{"formula": "Co3V2O8", "sg": "C2/m", "experiment": "Co3V2O8 (Cmce): density = 4500 kg/m³", "xc": "r²SCAN+U", "density [g/cm³]": 4.74}
{"formula": "Li₄P₂S₆ (lithium hexathiohypodiphosphate)", "sg": "P3̄1m, #162", "xc": "r²SCAN+rVV10", "density [g/cm³]": 2.26, "energy above competing phases [meV/atom]": -56, "cohesive energy [eV/atom]": 3.70}
{"formula": "Heusler Au₂TiIn", "xc": "r2SCAN", "density [g/cm³]": 12.82, "energy above competing phases [meV/atom]": 79, "cohesive energy [eV/atom]": 3.82, "states at Fermi level [per eV per atom]": 0.47}
{"formula": "Ca5Pd3Sb2", "sg": "P21/m", "case": "no spin", "xc": "r²SCAN+rVV10", "density [g/cm³]": 5.22, "cohesive energy [eV/atom]": 3.82, "states at Fermi level [per eV per atom]": 0.33}
{"formula": "NaMn2AsTe", "sg": "P3m1", "xc": "r²SCAN+rVV10", "density [g/cm³]": 4.65, "energy above competing phases [meV/atom]": 37, "cohesive energy [eV/atom]": 3.36}
{"formula": "As2O3", "sg": "Fdd2", "experiment": "As2O3 (cubic (arsenolite), Fd-3m): density = 3890 kg/m³", "xc": "r²SCAN+D4", "density [g/cm³]": 4.06, "energy above competing phases [meV/atom]": 32}
{"formula": "Bi5 I5 S3 Se2", "sg": "Cm, #8", "xc": "r²SCAN+D4", "density [g/cm³]": 6.08, "energy above competing phases [meV/atom]": 25}
{"formula": "As2 Cd2 Mn1 O2 Sr2", "sg": "I4/mmm, #139", "xc": "r2SCAN", "density [g/cm³]": 6.06, "energy above competing phases [meV/atom]": 53, "cohesive energy [eV/atom]": 3.77}